Simulation summary

AlN(10-10) with NH2 on every surface Al and H on every surface N, one per atom, reaction N-H* + WF6 → N-WF5* + HF (first ligand exchange), lateral cell area of 0.93 nm²
functional: RPBE//r²SCAN+rVV10
remark: r2SCAN+rVV10 missed its lab check on barriers; other bonds change too
E_a (relative to the adsorbed state): 0.71 eV
E_TS relative to separated reactants: 0.82 eV
reverse activation energy from the adsorbed products: 0.99 eV
overall reaction barrier, maximum energy rise from any state to a subsequent state, including product desorption: 0.82 eV

amorphous Si3N4 with 4.3 NH2 and 4.3 NH per nm², reaction [C4H7O2]* + Hf(NMe2)4 → NMe2* + [C4H7O2]Hf(NMe2)3 (Hf(NMe2)4 = tetrakis(dimethylamido)hafnium) at a full inhibitor layer of butanoic acid (bound by nPrCOOH + NH2* → C4H7O2* + NH3; 4.3 per nm²), less one molecule per cell,, 1.16 nm² cell
functional: ωB97M-V//r²SCAN+rVV10
remark: not checked against measurements; a higher saddle may lie on the way; its edge-sharing tetrahedra may be unusually reactive; one patch of a glass that a learned potential made; the slab has a lower form
E_TS relative to the separated reactants: 1.95 eV
activation energy E_a referenced to the adsorbed state: 2.78 eV

gas-phase DI process e⁻ + Mg(SH)2 → 2e⁻ + Mg(SH)⁺ + SH
functional: CCSD(T)//ωB97X-D3(BJ)
remark: not checked against measurements
thermochemical threshold at 0 K: 10.85 eV

Hf0.75Zr0.25O2 (Pca2₁), σ = 0, one Hf24Zr8O64 SQS supercell, coherent polarization reversal with polar/spacer layer exchange
functional: DFT (LDA)
remark: not checked against measurements
switched charge density along c divided by two (P_s): 56.7 μC/cm2

SiO2 on the basal planes of 4H-SiC, C atom (bonded to 4 Si at 1.86 to 1.90 Å; 3.1 Å from the defect's centre; 6.4 Å into the 4H-SiC from the interface at the Si face (0001) of 4H-SiC) at Si on C's site (charge 0; 6.4 Å into the 4H-SiC from the interface at the Si face (0001) of 4H-SiC) in a stack
functional: DFT-HSE06
remark: one small model of the interface
ground-state C partial charge from intrinsic atomic orbitals: -1.04 e

TS of the protolysis BBr3(g) + HCOOH(g) → BBr2OCHO(g) + HBr(g), singlet reaction channel
functional: ωB97X-D3(BJ)
r_H–Br (forming bond): 1.54 Å
MBO(H···Br) for the bond being formed: 0.73

diamond cubic Si, nitrogen-bismuth pair (N_{i}–Bi_{Si}), defect charge 0, Cs point symmetry
functional: RPBE at r²SCAN's lattice
average N–Si bond length (3 bonds of the defect N, 64-site supercell, single k-point): 1.745 Å

aqueous oxidation of the Si-P bond of SiH2(OH)-PH2 (a cluster model of phosphorus-doped silicon) by peracetic acid, multistep oxidation in 1 M etchant with 3 extra explicit solvent waters
functional: LC-ωPBE-D3(BJ)/SMD//B3LYP-D4
remark: this method missed its lab check; in ωB97M-V/SMD it lies below a neighboring minimum, so is no barrier from that side
Gibbs energy of the fifth transition state relative to the separated reactants (Si-P breaks and 2 H transfers, 25 °C): -317.5 kJ/mol

a-InGaZnO4 functionalized with OH at 6.9 groups/nm², surface O atom (bonded to H and In, and to Zr of the adsorbate; donating an H bond to O; level with the adsorbate-free surface's top heavy atom) beside the adsorbed product of the step O-ZrCl3* + H2O → O-ZrCl2(OH)* + HCl (earlier: ZrCl4 binds at O-H and loses Cl as HCl), adsorbed at a surface density of 0.86 × 10¹⁴ per cm²
functional: PBEsol ΔSCF on r²SCAN+rVV10 geometries
remark: its lab check passed, but had no case like this; one small patch, and a learned potential made the glass; the surface is metastable, as it has a lower form; the product may have lower forms
O 1s XPS binding energy referred to the vacuum level of the surface before adsorption and calibrated to a single measured peak: 535.38 eV
XPS chemical shift of O 1s from the substrate component: 0.74 eV

clean GaAs(001)-β2(2×4), neutral P atom on As's site, lateral cell area of 2.55 nm²
functional: rev-vdW-DF2//r²SCAN+rVV10
remark: r2SCAN+rVV10 missed its lab check
segregation energy from the seventh atomic layer to the top atomic layer (negative if favourable): 0.32 eV
segregation energy from the seventh atomic layer to the third atomic layer (a fourfold site) (negative if favourable): -0.06 eV
segregation energy from the seventh atomic layer to the third atomic layer (a threefold site next to one anion) (negative if favourable): 0.32 eV
segregation energy from the seventh atomic layer to the fifth atomic layer (negative if favourable): -0.02 eV

a-SiOC (9 at.% C, H-free, Si42C10O64 supercell), one Kr atom
functional: r²SCAN+rVV10
remark: not checked against measurements; the glass is a bond-switching model
dissolution energy at the most favourable site (referenced to the free gas, negative for binding, 5-cell median): -0.33 eV
zero-point-corrected solution energy at the lowest-energy site (gas-phase reference, negative when bound, median over 5 cells): -0.33 eV

CdTe (space group No. 216), (111) CTB, rotation-type twin, equibiaxial in-plane tensile strain of 2%, twin-to-twin separation 34 Å
functional: HSE06 on r²SCAN geometries
remark: not checked against measurements; a shift away from the gap comes only from the repetition
computed band gap reduction: -0.011 eV
valence band edge shift with respect to the perfect crystal: -0.005 eV
CBM shift relative to the perfect crystal: 0.006 eV

saddle point for the gas-phase NbI5 + AlH(CH3)2 → NbHI4 + Al(CH3)2I ligand-exchange reaction, step 2 of 2 on the singlet surface
functional: ωB97X-D3(BJ)
imaginary frequency magnitude: 79 1/cm
length of the additional Nb-Al bond between the two reactants: 3.27 Å
order of the additional niobium-aluminum bond between the two reacting species from Mayer analysis: 0.19
length of the additional I-Al bond between the two reactants: 3.12 Å
order of the additional iodine-aluminum bond between the two reacting species from Mayer analysis: 0.19
q_Hirshfeld (first reactant fragment): 0.08 e

amorphous In-Ga-O with In:Ga = 1:5, O atom (bonded to 1 In and 2 Ga; 3.17 Å from the defect) at interstitial H (charge -1; as a hydroxyl; nearest metals Ga at 2.6 Å, Ga at 2.6 Å, In at 2.8 Å, Ga at 3.1 Å and Ga at 3.1 Å)
functional: LAK on r²SCAN geometries
remark: such values missed their lab check; a learned potential made the glass; metals trap two of the electrons, and in HSE06 such forms are almost never as stable as charge +1
¹⁷O NMR quadrupolar coupling parameter C_Q: 4.42 MHz

SiICH3(a) → CH3(a) + SiI(a) at the Si-terminated Mo3Si(110) surface
functional: harmonic transition-state theory on RPBE//rev-vdW-DF2
log10(k_1/s⁻¹), forward step, T = 200 °C: -3.4
log10(k_1/s⁻¹), forward step, T = 300 °C: -0.6
log10(k_1/s⁻¹), forward step, T = 400 °C: 1.4
log10 of the reverse reaction rate per site in s⁻¹ at unit coverages and 300 °C: 0.4

loss of one N atom from adsorbed CH3N to the Ru(10-15) surface, leaving CH3* and N*
functional: rev-vdW-DF2
remark: not checked against measurements
surface reaction energy ΔE, each adsorbate in its own cell: -0.45 eV

bare C54-TiSi2(001), F atom (bonded to Ti of the surface) of reacted WF6 (split into F4W (on Si and Ti), F (on Si and Ti) and F (on Ti)), coverage 0.64 per nm²
functional: PBEsol ΔSCF on r²SCAN+rVV10 geometries
remark: its lab check passed, but had no case like this; the thin slab distorts; the surface is metastable, as it has a lower form; other products may be lower
E_B(F 1s) (E_F = 0, calibrated to one experimental line): 683.75 eV

C-type Sc2O3, copper interstitial defect (Cu_{i})
functional: r²SCAN with HSE06 band edges
remark: a further charge may be stable; a lower state may be missing
highest stable defect charge state: 3 e

rutile TiO2, copper atom occupying a titanium lattice site (Cu_{Ti}), charge +2, spin 5/2, about C1 symmetry, nucleus: O with 3 Ti at 1.91 to 2.00 Å, 3.51 Å from the atom with the most spin, mean of 2 alike
functional: DFT-HSE06
remark: a lower, rearranged state exists
¹⁷O isotropic hyperfine coupling constant: -1.32 MHz
b(¹⁷O) in A∥ = a + 2b: -0.99 MHz
¹⁷O NQCC: 1.86 MHz
asymmetry parameter of the electric-field-gradient (EFG) tensor: 0.84
∫(ρ↑ − ρ↓) dV over the atom's Voronoi cell: 0.028 electrons
N_s↑ − N_s↓ in the atom's PAW sphere: 0.001 electrons

Au (space group Fm-3m), vanadium (V, which isn't a vacancy) on Au's site
functional: DFT-PBEsol
on-site magnetic moment of the solute: 2.2 Bohr magnetons
ΔM_tot (defective minus pristine cell): 3.1 Bohr magnetons

an isolated pair of neutral Ni and Hf atoms, lowest electronic state found, the interaction energy over the bare nuclei's repulsion
functional: scalar-relativistic r²SCAN
remark: not checked against measurements; lacks spin-orbit coupling, which matters here
screening function φ(1.6 Å): 0.000132
screening function φ(1.8 Å): -9.64e-05
screening function φ(2 Å): -0.000193

ion-pair production in the gas phase (e + MoCl2(CO)3 → MoCl(CO)3⁺ + Cl⁻ + e)
functional: B2GP-PLYP-D3(BJ)//ωB97X-D3(BJ)
remark: not checked against measurements; a ground state's spin is unsure
thermochemical threshold at 0 K: 8.05 eV

indium-doped wurtzite AlN (33.3% of cation sites), (0001)-oriented film at +3% epitaxial strain, biaxial, one Al32In16N48 special quasirandom structure, uniform switching through the hexagonal layered (h-BN-type) phase
functional: DFT (LDA)
remark: not checked against measurements
ferroelectric switching energy barrier: 317.9 meV per formula unit
ΔE(reversed − initial), same dopant site occupancy: -0.1 meV per formula unit
switched charge density along c divided by two (P_s): 114.0 μC/cm2

[Al(C2H6O2)(H2O)5]³⁺(aq), octahedral, singlet, ligand bound by 1 alcohol OH, protonated at alcohol O and coordinated alcohol O; ligand, in any protonation state: ethylene glycol
functional: B3LYP-D4/C-PCM with 12 explicit outer waters
mean bond length from Al to the ligand's alcohol OH: 1.933 Å
⟨r(Al–OH2)⟩: 1.903 Å
number of solute–outer water hydrogen bonds with the solute as donor: 11
total number of HBs accepted from the outer solvating waters: 3

gaseous Hf(OEt)3, name: triethoxohafnium
functional: ωB97M-V without VV10//ωB97X-D3(BJ)
remark: not checked against measurements
mean static electronic polarisability: 21.5 Å³

the reaction CH3N(CH2)CH3* → N(CH3)2* + CH2* on Al-terminated Al3Ta(110)
functional: r²SCAN+rVV10//rev-vdW-DF2
remark: the same calculation in rev-vdW-DF2 missed its lab check
activation energy from the adsorbed reactant: 1.72 eV

180° polarization domain wall on the (010) plane of orthorhombic ZrO2 (space group No. 29, Pca2_1), with the tetragonal pattern kept and the polar layers in register
functional: HSE06 on r²SCAN+rVV10 geometries
remark: not checked against measurements
domain wall energy per unit area: 282.5 mJ/m²
E_m of the whole wall for one step, with O retained in its cation tetrahedron: 11.3 mJ/m²

CoSi (space group P213), free-standing 0.66 nm thick (100) film, 12 atomic layers, both faces Co/Si-terminated and cut 0.87 Å above the next Co/Si layer, with 5.2 H atoms/nm² adsorbed in an ordered layer on the top face
functional: DFT-r2SCAN
remark: this method missed its lab check on elements' work functions; magnetic here, unlike the bulk, perhaps spuriously
work function Φ averaged over both faces: 4.50 eV

bare TiN(100) slab, MoCl5 adsorbed on a full inhibitor layer of butyltrihydroxysilane (bound by Si(nBu)(OH)3 → SiC4H11O3* + ½ H2; 5.6 per nm²), less one molecule per cell,, slab cell with a surface area of 1.78 nm²
functional: rev-vdW-DF2//r²SCAN+rVV10
remark: not checked against measurements; the adsorbed precursor is ionized, so this holds only at about one per cell
energy of molecular adsorption, with negative values meaning bound: -1.21 eV

gaseous IrS3⁻, triplet, anion of: iridium trisulfide
functional: PBE0-D3(BJ)//ωB97X-D3(BJ)
remark: the singlet is spin-contaminated, so the true gap is probably about twice this
ΔE_elec(singlet − triplet): 0.28 eV

reaction AlH2(acac)* → AlH(acac)* + H* on Ni(111), acac: acetylacetonate
functional: harmonic transition-state theory on rev-vdW-DF2
remark: this method missed its lab check on barriers; a bond is so stretched that an adsorbate may be little more than its pieces; a pose with a barely broken bond is lower
log10(k_1/s⁻¹), forward step, T = 200 °C: 12.9
log10(k_1/s⁻¹), forward step, T = 300 °C: 12.9
log10(k_1/s⁻¹), forward step, T = 400 °C: 12.9

SiO adsorbate on CoSi2(111), Si-terminated
functional: RPBE//rev-vdW-DF2
remark: the same calculation in rev-vdW-DF2 missed its lab check on binding energies
harmonic ΔG_ads at 200 °C, 10 Pa: -0.68 eV
harmonic ΔG_ads at 300 °C, 10 Pa: -0.43 eV
harmonic ΔG_ads at 400 °C, 10 Pa: -0.18 eV